[DFT (r2SCAN)] W segregated at the Σ9 (221)[1-10] symmetric tilt grain boundary in fcc Ir, solute on the Ir site 1.7 Å away from the interface plane, boundary area of 0.89 nm² per solute atom (remark: this method missed its lab check): ΔE_seg (bulk Ir substitutional reference, negative = exothermic segregation) = 0.18 eV
[DFT (r2SCAN)] Ni at the coincidence interface of Ir(111) with cubic (3C) SiC(111) terminated by Si, solute at the most open of the Ir sites, 0.77 nm² of interface per solute, matching 4:3 surface unit cells, rotated 30°, SiC at 1.9% and 1.9% strain (remark: not checked against measurements; an idealized interface, with no sites tried inside the SiC): ΔE_seg (bulk Ir substitutional reference, negative = exothermic segregation) = -0.31 eV
[DFT (PBEsol)] Pd at the Ir(111)/TiN(111) coincidence interface with Ti-terminated TiN, 1 solute per 1.02 nm², 16:13 surface unit cell match, twist angle 13.9°, TiN strain 0.8% and 0.8% (remark: not checked against measurements; an idealized interface, with no sites tried inside the TiN): min E_seg vs. substitutional solute in bulk Ir (E_seg < 0: segregation favored) = -0.29 eV
[DFT (PBEsol)] Al segregant at the N-terminated Ir(111)/WC-type TaN(0001) coincidence interface, 1 solute per 1.02 nm², 16:13 surface unit cell match, twist angle 13.9°, TaN strain 2.7% and 2.7% (remark: not checked against measurements; an idealized interface, with no sites tried inside the TaN): min E_seg vs. substitutional solute in bulk Ir (E_seg < 0: segregation favored) = -0.92 eV